Computed values

amorphous InGaZnO4 of low density (4.75 g/cm³), O atom (bonded to 2 In and 1 Ga at 1.85 to 2.16 Å), defect-free, quenched sample 7 | r²SCAN with semicore states (remark: such values missed their lab check; a learned potential made the glass) | quadrupole coupling C_Q of ¹⁷O: 5.29 MHz
aqueous cleavage of the Si-O bond of SiH2(SiH3)-OH (a cluster model of silicon) by F⁻, 3 further explicit waters, etchant at 1 mol/L, associative path | ωB97M-V/SMD//B3LYP-D4 (remark: this method missed its lab check) | Gibbs energy of the reactant complex relative to the separated reactants (25 °C): 19.9 kJ/mol | Gibbs energy of the intermediate relative to the separated reactants (adduct, 25 °C): 30.0 kJ/mol | Gibbs energy of the product complex relative to the separated reactants (25 °C): 31.3 kJ/mol
gas-phase reaction Ru(EtCp)Et(CO)2 + NH3 → Ru(EtCp)(NH2)(CO)2 + C2H6 | PBE0-D3(BJ) (remark: not checked against measurements) | reaction enthalpy at 298 K: 15.4 kJ/mol | reaction entropy at 298 K and 1 bar: 12 J/(mol K)
Al_i in amorphous TeO2, mean over cells' lowest sites | DFT-r2SCAN (remark: not checked against measurements; a learned potential made the glass; a charge between them is left out, as it didn't stay on the guest) | transition level above valence band (+3/+1): 1.75 eV
clean (111) surface of iridium, surface Ir atom (bonded to 9 Ir, and to N of the adsorbate; 0.1 Å above the adsorbate-free surface's top heavy atom; one of 3 alike) beside the adsorbed product of the step NMe2* → NMe* + CH3* (earlier: NMe2 is adsorbed alone), coverage 0.98 per nm² | PBEsol ΔSCF on r²SCAN+rVV10 geometries (remark: its lab check passed, but had no case like this; the product may have lower forms) | core-level Ir 4f7/2 binding energy (from the Fermi level, calibrated to one measured line): 60.59 eV | core-level Ir 4f7/2 binding-energy shift (relative to the substrate's own line): -0.22 eV
CuCl2(001), top Cu atom (originally bonded to 4 Cl) carrying 1 NH3, 1.67 nm² cell | r²SCAN+rVV10 (remark: a lower magnetic state may exist) | Bader charge of the Cu atom: 1.03 e | total Bader charge of the ligands: 0.20 e | outward displacement of the Cu atom: 1.45 Å | length of the Cu atom's shortest bond to the surface: 2.29 Å | number of the Cu atom's remaining bonds to the surface: 4
reaction SiH* → H* + Si* on Ru/Si-terminated CsCl-type RuSi(110) | RPBE//rev-vdW-DF2 | activation barrier from the adsorbed reactant: 0.51 eV
Mo2N (space group I41/amd), Ni interstitial migration | optB86b-vdW on r²SCAN geometries (remark: not checked against measurements; the host's order may not be its lowest; the perfect host can distort, which makes this less sure; a lower, rearranged form of the interstitial may be missing) | migration barrier (in all three dimensions): 2.19 eV | solution energy at the highest saddle (against bulk Ni): 4.31 eV
amorphous indium gallium zinc oxide with an atomic ratio of In:Ga:Zn = 5:1:3, In atom (neighbours O at 2.07, 2.13, 2.20, 2.24 and 2.29 Å; H at 1.96 Å; nearest metal Zn at 3.02 Å; 1.96 Å from the defect) at interstitial H (charge 0; as H on metal; nearest metals Zn at 1.8 Å, In at 2.0 Å, In at 2.7 Å, Zn at 2.9 Å and Zn at 3.6 Å) | LAK on r²SCAN geometries (remark: a learned potential made the glass; the structure isn't a minimum in HSE06; this form is never the stable one in HSE06) | net s spin on the atom (in its PAW sphere): -0.002 electrons | net p spin on the atom (in its PAW sphere): 0.007 electrons | net d spin on the atom (in its PAW sphere): 0.017 electrons
amorphous In-Ga-Zn oxide (In:Ga:Zn = 3:1:2), O atom (bonded to 2 Ga and 1 Zn at 1.81 to 1.91 Å), defect-free, quenched sample 4 | HSE06 on r²SCAN geometries (remark: such values missed their lab check; a learned potential made the glass) | quadrupole coupling C_Q of ¹⁷O: 2.57 MHz
AlH(CH3)Cl(ads) on NiAl(110) with Al/Ni termination | RPBE//rev-vdW-DF2 (remark: the same calculation in rev-vdW-DF2 missed its lab check on binding energies) | harmonic free energy of adsorption at 10 Pa (200 °C): 0.13 eV | harmonic free energy of adsorption at 10 Pa (300 °C): 0.39 eV | harmonic free energy of adsorption at 10 Pa (400 °C): 0.65 eV
Si–N bond cleavage in Si(NH2)3-N(SiH3)2 (a silicon nitride cluster model) by HF2⁻ with NH4⁺ in aqueous solution, 3 further explicit waters, etchant at 1 mol/L, its parts already together, associative path | B3LYP-D4/C-PCM (remark: this method missed its lab check; probably overstates the barrier, as another protonated group would leave first; a lower path may exist; ωB97M-V's Si-N barriers are far below those from measured etch rates) | Gibbs energy rise at 25 °C (between the two points that set ωB97M-V's barrier): 101.1 kJ/mol
gaseous NbCl, name: niobium monochloride | ωB97M-V//ωB97X-D3(BJ) (remark: a ground state's spin is unsure) | Nb 4d share of the extra electron's orbital in the relaxed anion: 85 % | Cl 3p share of the extra electron's orbital in the relaxed anion: 6 % | share of the extra electron's orbital in the relaxed anion that lies outside the free atoms' occupied shells: 9 % | root-mean-square radius of the extra electron's orbital in the relaxed anion: 1.6 Å
amorphous SiO2 surface bearing 4.1 OH groups per nm², reaction O-H* + Ru(EtCp)2 → O-Ru(EtCp)* + EtCpH (Ru(EtCp)2 = bis(ethylcyclopentadienyl)ruthenium) at a full inhibitor layer of butyltrihydroxysilane (bound by Si(nBu)(OH)3 + H* → SiC4H11O2* + H2O; 2.8 per nm²), 1.45 nm² cell | HSE06-D3(BJ)//r²SCAN+rVV10 (remark: not checked against measurements; from a constrained structure, not a true saddle; one patch of a glass that a learned potential made; the slab has a lower form) | transition-state energy (relative to the separated reactants): 2.50 eV | activation barrier (from the adsorbed state): 3.38 eV
GaAs (space group F-43m), O on As's site at the extrinsic stacking fault on (111), charge +1 | PBEsol on rescaled r²SCAN geometries (VASP) (remark: not checked against measurements; uncertain by about 0.005 eV from the potential step across the fault) | segregation energy (on the site nearest the fault plane, negative if bound, from the side of the polar fault on which the guest's energy is lower): 0.021 eV | segregation energy (on the lowest site near the fault, negative if bound, from the side of the polar fault on which the guest's energy is lower): -0.055 eV
gaseous MoCp, name: (cyclopentadienyl)molybdenum | ωB97M-V//ωB97X-D3(BJ) | Mo 4d share of the orbital emptied by vertical ionization: 55 % | C 2p share of the orbital emptied by vertical ionization: 38 % | share of the orbital emptied by vertical ionization that lies outside the free atoms' occupied shells: 5 % | root-mean-square radius of the orbital emptied by vertical ionization: 1.9 Å
gas-phase reaction RuHI2 → RuI + HI | transition-state theory on PBE0-D3(BJ) (remark: not checked against measurements; the saddle lies below the separated products; spin-orbit coupling is treated only roughly) | log10 of the high-pressure rate constant in s⁻¹ (200 °C): -7.5 | log10 of the high-pressure rate constant in s⁻¹ (300 °C): -3.4 | log10 of the high-pressure rate constant in s⁻¹ (400 °C): -0.4
Zn and Si co-doped wurtzite GaN (4.17% and 4.17% of cation sites, respectively), stress-free, one quasi-random Ga44Zn2Si2N48 cell, single domain | DFT-r2SCAN (remark: not checked against measurements) | piezoelectric constant e33: 0.72 C/m² | piezoelectric constant e31: -0.41 C/m² | piezoelectric constant e15: -0.28 C/m² | piezoelectric constant e31,f of a clamped film: -0.58 C/m²
GaN, As dopant on a N site (As_{N}), charge +1, 1 unpaired electron, no free-carrier scattering, 1e20 defects/cm³ | r²SCAN + T-matrix and Boltzmann transport (remark: this method missed its lab check on dopants that give free carriers; the defect's scattering is probably a little low; leaves out scattering by the defect's spin or reorientation; rough, as its electronic state depends on the k-points; sensitive to a small gap between the defect's levels) | lattice thermal conductivity at 300 K (perpendicular to c): 86.9 W/(m K) | lattice thermal conductivity at 300 K (along c): 93.5 W/(m K)
AlN (space group P63mc), N-site O at an a+c mixed threading dislocation (TMD), Burgers vector 1/3⟨11-23⟩, line along [0001], glide plane (1-100), lowest core structure found, one defect per 10.0 Å of line | DFT-r2SCAN (remark: this method missed its lab check in Si; may not be converged with the cell's size) | binding energy to the dislocation (positive if they attract, charge +1): 1.67 eV | binding energy to the dislocation (positive if they attract, charge 0): 3.16 eV | binding energy to the dislocation (positive if they attract, charge -1): 4.67 eV
H adlayer on the Pt(111) surface, 1.29 nm² cell | rev-vdW-DF2 | work function (0.8 per nm²): 5.93 eV | mean Bader charge per adsorbate (0.8 per nm²): -0.05 e | work function (2.3 per nm²): 5.89 eV | mean Bader charge per adsorbate (2.3 per nm²): -0.05 e | work function (4.7 per nm²): 5.81 eV | mean Bader charge per adsorbate (4.7 per nm²): -0.04 e
otherwise H-covered Ge(001)-2×1, reaction SiH3CH3(g) → SiH2CH3* + H* (dissociative adsorption) at the two atoms of one dimer (bare Ge and bare Ge), 2.56 nm² cell | r²SCAN+rVV10 | length of the new Si-Ge bond in the product: 2.38 Å | length of the new H-Ge bond in the product: 1.54 Å
Li2MgIn (space group Fm-3m) | RPBE (remark: not checked against measurements) | Fermi surface area summed over both spins: 26.4 Å⁻² | mean Fermi velocity: 10.0 ×10⁵ m/s | density of states at the Fermi level: 0.329 states/(eV atom)
glassy phosphosilicate network of composition Si32P4O74 with 0.125 P atoms per Si, reaction Si-O + HCl → Si-Cl + H-O of one molecule with one Si-O bond, at one 1.62 Å bond picked as typical, with the attacked Si bonded to 4 O, and the leaving O to 2 Si at an angle of 141° to the bond, with the molecule beside it, before it reacts | r²SCAN+rVV10 (remark: the glass is a bond-switching model) | distance from the attacked Si to the leaving O: 1.61 Å | distance from the attacked Si to the molecule's Cl: 3.42 Å | distance from the molecule's Cl to the transferred H: 1.36 Å | distance from the leaving O to the transferred H: 3.93 Å
an isolated pair of neutral Cu and Cs atoms, lowest electronic state found, relative to the separate atoms | scalar-relativistic LDA (remark: not checked against measurements) | interaction energy (0.3 Å apart): 9530.2 eV | interaction energy (0.35 Å apart): 6405.7 eV | interaction energy (0.45 Å apart): 3171.2 eV | interaction energy (0.5 Å apart): 2266.3 eV | interaction energy (0.6 Å apart): 1245.6 eV | interaction energy (0.7 Å apart): 732.4 eV
bare ruthenium(0001), (cyclopentadienyl)tris(dimethylamido)hafnium adsorbed on a full inhibitor layer of isopropanol (bound by iPrOH → C3H7O* + ½ H2; 3.8 per nm²), 1.57 nm² cell, gas at 10 Pa | transition-state theory on optB88-vdW//r²SCAN+rVV10 (remark: not checked against measurements; with estimated vibrations) | log10 of the equilibrium fractional coverage by the intact molecule, ignoring reactions (250 °C): -8.2
polar orthorhombic (Pca21) HfO2 with Ce on 6.25% of the cation sites, (111) film at 0% biaxial strain, one quasi-random Hf30Ce2O64 cell, single domain, axis 1 the long one and 3 along the polarization as counted from fluorite | DFT-PBEsol (remark: not checked against measurements) | elastic constant C44: 88 GPa | elastic constant C55: 86 GPa | elastic constant C66: 125 GPa
H interstitial in amorphous In-Ga-Zn-O (In:Ga:Zn = 2:1:3), mean over samples | DD-PBE0 (remark: a learned potential made the glass; not checked against measurements; some of its traps are shallow in r2SCAN, and may ionise in a larger cell) | transition level below conduction band (+1/-1, between each charge's most stable site): -0.38 eV
gas-phase reaction Sn(NMe2)4 → SnH(NMe2)3 + MeN=CH2 | CCSD(T)//PBE0-D3(BJ) (remark: not checked against measurements) | reaction enthalpy at 298 K: 97.2 kJ/mol
a free-standing (001) film of 6 cation layers cut from polar orthorhombic (Pca21) Hf0.5Zr0.5O2, polar axis c, Hf and Zr in alternate planes, with 3 H2O taken up on each face and 1 × (H⁺ taken off on the positive face and H⁺ added on the negative face) per 26 Å² cell | one-shot HSE06 on r²SCAN+rVV10 orbitals and geometries (remark: not checked against measurements) | surface energy (mean of both faces, relative to the crystal and free H2O at 0 K): -0.37 J/m² | energy relative to the bulk monoclinic (P21/c) phase and free H2O at 0 K: -35.9 meV per cation | energy of the crystal that it was cut from relative to the bulk monoclinic (P21/c) phase: 66.7 meV per cation
O at the coincidence interface of Rh(111) with O-terminated α-quartz SiO2(0001), one solute atom per 0.81 nm², matched at 13:4 surface cells, rotated by 13.9°, SiO2 strained by -1.5% and -1.5% | DFT-r2SCAN (remark: not checked against measurements; an idealized interface, with no sites tried inside the SiO2; the host has moments that may be an artifact; the fracture surfaces are metastable; the bare oxygen-rich face may have a lower form) | free-surface segregation energy from an interstitial site in bulk Rh (negative if bound) (solute on the Rh fracture surface): -3.18 eV
Si-doped tetragonal ZrO2 (P42/nmc) with 6.25% of the cation sites substituted, stress-free, one quasi-random Zr30Si2O64 cell | DFT-PBEsol (remark: the same calculation in r2SCAN+rVV10 missed its lab check) | mean static permittivity (at fixed strain): 45.1 | lowest principal static permittivity (at fixed strain): 21.5 | middle principal static permittivity (at fixed strain): 46.1 | highest principal static permittivity (at fixed strain): 67.6